Calculated properties

* NH3 adsorbed on fluorinated hexagonal La2O3(0001), with 15.0 F per nm², coverage 0.83 per nm², intact: HSE06-D3//r2SCAN+rVV10 (remark: not checked against measurements; one of several forms of this termination; the surface is metastable, as it has a lower form) adsorption energy, defined as E(adsorbate/surface) − E(surface) − E(free adsorbate) -0.92 eV
* non-crystalline InGaZnO4, O atom (bonded to 1 In, 1 Ga and 1 Zn; 2.98 Å from the defect) at an O vacancy holding one H (charge -1; as H on metal; the missing O was bonded to 1 In, 2 Ga and 1 Zn; nearest metals Ga at 2.0 Å, Zn at 2.0 Å, Ga at 2.2 Å, In at 2.4 Å and Zn at 3.3 Å): HSE06 on r2SCAN geometries (remark: such values missed their lab check; a learned potential made the glass; it may ionize in a larger cell; metals trap two of the electrons, and in HSE06 such forms are almost never as stable as charge +1) C_Q(¹⁷O) 4.68 MHz
* CHOH on N-terminated ε-TaN(10-11): optB88-vdW//rev-vdW-DF2 (remark: the same calculation in rev-vdW-DF2 missed its lab check; some starts fell apart, so it may be short-lived) reaction energy to form it from the gases CH4, H2O and H2 0.34 eV
* amorphous SiO2 with 4.1 OH per nm², reaction O-[C3H9Si]* + WF6 → O-WF5* + [C3H9Si]F at a full inhibitor layer of (dimethylamino)trimethylsilane (bound by SiMe3(NMe2) + H* → SiC3H9* + C2H7N; 2.8 per nm²), 1.45 nm² cell, gas at 10 Pa: transition-state theory on HSE06-D3(BJ)//r2SCAN+rVV10 (remark: not checked against measurements; one patch of a glass that a learned potential made; the slab has a lower form; with estimated vibrations) log10 of the site-normalised net rate (s⁻¹) at 250 °C, parallel reactions not considered -15.0, log10 of the site-normalised net rate (s⁻¹) at 400 °C, parallel reactions not considered -11.9, log10 of the site-normalised net rate (s⁻¹) at 550 °C, parallel reactions not considered -9.9
* reaction SiF3-OSiH3 + HF + HCl (aq, Si-O cleavage, SiO2 cluster model), 3 further explicit waters, etchant at 1 mol/L, its parts already together, associative path: r2SCAN-D4/SMD//B3LYP-D4 (remark: this method missed its lab check; in ωB97M-V/SMD it lies below a neighboring minimum, so is no barrier from that side) ΔG(separated reactants → TS2) at 25 °C (H transfer) 26.1 kJ mol⁻¹, free energy of the Si–O bond-forming transition state TS3 relative to the isolated reactants at 25 °C 34.5 kJ mol⁻¹
* BHBr2 adsorbate on W(110): detailed balance with unit sticking on optB88-vdW//rev-vdW-DF2 (remark: the same calculation in rev-vdW-DF2 missed its lab check on binding energies; some starts fell apart, so it may be short-lived) log10 of the rate constant for desorption in s⁻¹ at 200 °C -11.0, log10 of the rate constant for desorption in s⁻¹ at 300 °C -6.1, log10 of the rate constant for desorption in s⁻¹ at 400 °C -2.7
* thermal ALD of CoAl on Al/Co-terminated CoAl(110) from Co(EtCp)2, then AlH(CH3)2, doses: 10 Pa for 2 s then 100 Pa for 10 s, with 5 s purges: a mean-field microkinetic model on rev-vdW-DF2 (worse than guessing on published processes) (remark: this model missed its lab check; the model has no sink for the precursor's carbon, so any that stays limits growth; no growth of CoAl, with solid C favoured; that may be false, as this functional puts deposition too far uphill) net Al loading per cycle at T = 100 °C 0.00 atoms/nm², net Co loading per cycle at T = 100 °C 0.00 atoms/nm², net Al loading per cycle at T = 300 °C 0.00 atoms/nm², net Co loading per cycle at T = 300 °C 0.00 atoms/nm², net Al loading per cycle at T = 400 °C 0.00 atoms/nm², net Co loading per cycle at T = 400 °C 0.00 atoms/nm²
* Rh2Si (space group Pnma), Si vacancy: r2SCAN (remark: this method missed its lab check on diffusion in compounds) a-axis diffusion barrier 2.63 eV, sum of defect formation energy and migration barrier along a, stoichiometric crystal at 300 °C 4.06 eV